At the DD-r2SCANH level, Cs2CuAuI6 (I4/mmm) shows a calculated largest energy gap near the Fermi level of 1.661 eV and a calculated HOMO-LUMO gap of 1.313 eV.

At the EAM (force field) level, the Pd-Au compound Pd4Au7 (P-1, #2) shows a wavenumber of the lowest-lying optical phonon at the Brillouin zone centre (negative if imaginary) of 50.42 1/cm.